DFT results

[r2SCAN on HSE06 geometries] 3C-SiC, Ni_Si, 3C polytype, charge 0, spin 1, about Cs symmetry, nucleus: Si with 4 C at 1.88 to 1.90 Å, 3.09 Å from the atom with the most spin (remark: the isotropic part lacks core polarization): isotropic ²⁹Si hyperfine coupling a = -5.89 MHz, axial ²⁹Si hyperfine coupling b (A∥ = a + 2b) = 0.30 MHz
[r2SCAN on HSE06 geometries] c-Si, Li_i-Pt_Si associate, charge -1, spin 1, about Cs symmetry, nucleus: Si with 4 Si at 2.36 Å, 5.96 Å from the atom with the most spin, mean of 4 alike (remark: the ground state is unsure; sensitive to the k-mesh; the isotropic part lacks core polarization): isotropic ²⁹Si hyperfine coupling a = -19.7 MHz, axial ²⁹Si hyperfine coupling b (A∥ = a + 2b) = -1.83 MHz